Simulation summary

| Crystal | Case | Theory | Remark | Result |
|---|---|---|---|---|
| non-crystalline SiO2 with 4.1 surface OH groups per square nanometer | tetrakis(dimethylamido)hafnium adsorbed on a full inhibitor layer of octylphosphonic acid (bound by OctPO3H2 + OH* → PC8H18O3* + H2O; 4.1 per nm²), A = 1.45 nm² per cell | transition-state theory on r²SCAN+rVV10 | not checked against measurements; one patch of a glass that a learned potential made; the slab has a lower form; with estimated vibrations | Arrhenius Ea for molecular desorption at 250 °C 0.69 eV; log₁₀ of the Arrhenius prefactor for desorption of the intact molecule, in s⁻¹, at 250 °C 19.1; decadic logarithm of the molecular desorption rate constant in s⁻¹ at 150 °C 10.9; decadic logarithm of the molecular desorption rate constant in s⁻¹ at 250 °C 12.5 |
| non-crystalline HfO2 with 6.7 surface OH groups per square nanometer | (cyclopentadienyl)tris(dimethylamido)hafnium adsorbed on a full inhibitor layer of trimethoxy(phenyl)silane (bound by SiPh(OMe)3 + H* → SiC8H11O2* + CH4O; 2.5 per nm²), less one molecule per cell,, A = 1.19 nm² per cell | transition-state theory on optB88-vdW//r²SCAN+rVV10 | not checked against measurements; one patch of a glass that a learned potential made; the reference layer relaxed to a lower form; with estimated vibrations | Arrhenius Ea for molecular desorption at 250 °C 1.27 eV; decadic logarithm of the molecular desorption rate constant in s⁻¹ at 150 °C 3.9; decadic logarithm of the molecular desorption rate constant in s⁻¹ at 250 °C 6.8; decadic logarithm of the molecular desorption rate constant in s⁻¹ at 350 °C 8.8 |